| Formula | Space group | Method | Remark | Structural energy difference relative to the Ama2 form [meV atom⁻¹] |
|---|---|---|---|---|
| CrBrI₂ | Amm2 | HSE | not the ground state; doubtful: it includes the strain energy of another functional's geometry | -2.52 |
| Ti2TaIr | P42/mmc | SCAN | doubtful: it includes the strain energy of another functional's geometry | 2.52 |